Crystal  Case  Theory  Shortest distance from the molecule's S to the surface's Mo [Å]  Net Bader charge of the adsorbed molecule [e]
bare Mo(110)  1-octanethiol adsorbed, 1.54 nm² cell  r2SCAN+rVV10  2.42  -0.33